Calculated properties

- Hg₂GaCl₅ [Cmme]: r²SCAN+rVV10 heat of formation -1.0 eV per atom
- Ba₃In₂Te₄ [P3̄m1]: DFT-r2SCAN heat of formation -1.5 eV per atom
- rock-salt MgO: DFT-r2SCAN heat of formation -3.0 eV per atom; vs experimental value: formation enthalpy = -601.6 kJ/mol, or -3.118 eV/atom (298 K, microcrystal)
- Ti₂O₂F [I4/mmm], NSP calculation: DFT-r2SCAN heat of formation -3.1 eV per atom
- Nb₃V₃O₈ [P1̄]: r²SCAN+U heat of formation -2.5 eV per atom
- ThSn₂N [P4/nmm]: r²SCAN+rVV10 heat of formation -1.0 eV per atom
- HfW₂N₄ [Pnnm]: DFT-r2SCAN heat of formation -1.1 eV per atom
- Pd2CuZn2Al [P212121]: DFT-r2SCAN heat of formation -0.5 eV per atom
- CaAlO(BO₃) [Cccm]: DFT-r2SCAN heat of formation -3.1 eV per atom
- LiCa₃La₃Mg₆Au₈Te₆ [P4/nmm]: DFT-r2SCAN heat of formation -1.1 eV per atom
- Zn₄Al₁₂GeN₂O₂₇ [P1̄]: r²SCAN+rVV10 heat of formation -2.6 eV per atom
- TcMn₃B₄ [Cmc2₁]: DFT-r2SCAN heat of formation -0.5 eV per atom